Computed values

| Crystal | Space group | Theory | G [GPa] | Elastic modulus (E) [GPa] | Transverse contraction ratio | Density [g cm⁻³] | Bulk modulus [GPa] | Universal anisotropy index (5G_V/GR + KV/KR − 6) |
|---|---|---|---|---|---|---|---|---|
| RhZn | No. 221 | r²SCAN | 83.6 | 220 | 0.31 | 10.5 | 196 | 0.70 |